First-principles data

[WO2F3(OH)]³⁻(aq), distorted octahedral, S = 1/2 by B3LYP-D4/C-PCM with no outer waters → shortest bond length from W to F 2.073 Å, longest bond length from W to F 2.128 Å, shortest bond length from W to oxo 1.800 Å, longest bond length from W to oxo 1.831 Å, bond length from W to hydroxide 2.044 Å